Calculated properties

LDA on r2SCAN+rVV10 geometries gives w-Al0.708Sc0.292N with a 180° domain wall on (11-20) (armchair inversion domain wall, one random 240-site supercell) (remark: not checked against measurements) a domain wall energy of 227 mJ/m² and a mean barrier for uniform one-step translation of the domain wall without kinks or nuclei of 169 mJ/m².
r2SCAN meta-GGA predicts that wurtzite Al0.83Sc0.17N with La on 12.5% of the cation sites (stress-free, one quasi-random Al34Sc8La6N48 cell) (remark: the same calculation in HSE06 missed its lab check) has a computed band gap (counting any defect levels) of 2.68 eV.
r2SCAN+rVV10 gives a 2-atom Ru cluster on TiN(111), with a full layer of O in the places of the next N, and H on one O in three (most stable configuration found, no reaction with the surface) (remark: this method missed its lab check; rests on an intact structure that is metastable against reacting with the surface; an idealized termination) an energy gain per atom on clustering of isolated adatoms (positive if clustering is favorable) of 0.78 eV, an energy required to detach a single atom from the cluster onto the bare surface as an isolated adatom of 1.56 eV, an energy per metal atom referenced to the bulk phase of the metal of 4.18 eV and a mean adsorption energy per atom relative to free atoms (positive = exothermic) of 2.49 eV.
HSE06 on r2SCAN+rVV10 geometries predicts that a T-phase (P42/nmc) Hf0.5Zr0.5O2 (001) film with 3 layers of metal ions and vacuum on both sides (indices based on a 3.6 × 3.6 × 5.2 Å unit cell, layered Hf/Zr ordering, bare surfaces) (remark: not checked against measurements; the k-mesh can miss a band edge) has a mean ionization potential (IP) of the top and bottom surfaces of 8.35 eV, a χ (mean of both faces) of 3.09 eV and a computed band gap (counting any surface states) of 5.26 eV.